Computed values

single-layer WS2, one impact of a neutral 5 eV H atom, normal incidence, impact parameter 0.49 Å to a topmost S and 1.42 Å to W at 1.6 Å below the top, T = 0 K, at maximum force on the projectile by DFT (r2SCAN) (remark: not checked against measurements; one trajectory, not a mean) → E_pot − E_pot(slab at rest, projectile at ∞) 3.53 eV
restructured amorphous Si3N4 with fluorine and NH, one impact of a neutral 15 eV Ar atom, normal incidence, impact parameter 1.77 Å to H (0.7 Å above the top) and 1.30 Å to N (at the top), slab at 0 K, at the instant of peak force on the projectile by RPBE on r2SCAN geometries (remark: not checked against measurements; one trajectory, not a mean; a learned potential made the glass) → E_pot − E_pot(slab at rest, projectile at ∞) 8.38 eV
Si(100)-2×1 fully covered by Br-Si-Si-Br dimers, one impact of a neutral 25 eV Ar atom, incidence angle 0° from the normal, aiming point displaced 0.1 Å from the centre of the widest gap between the outermost atoms, closest approach of the incident line 1.90 Å to Si 1.2 Å down and 0.15 Å to Si 2.5 Å down from the top, substrate temperature 0 K, at the moment of largest force on the projectile by DFT (r2SCAN) (remark: not checked against measurements; one trajectory, not a mean) → E_pot − E_pot(slab at rest, projectile at ∞) 13.77 eV
a-SiO2 with 2.1 OSi(CH3)3 and 2.1 OH per nm², one impact of a neutral 25 eV Ar atom, along the normal, aimed 0.1 Å from the highest Si atom, closest distance of the line 1.55 Å to H 1.8 Å above the top and 1.67 Å to H 1.9 Å above the top, with the slab at 0 K, when the force on the projectile is greatest by RPBE on r2SCAN geometries (remark: not checked against measurements; one trajectory, not a mean; a learned potential made the glass) → E_pot − E_pot(slab at rest, projectile at ∞) 14.03 eV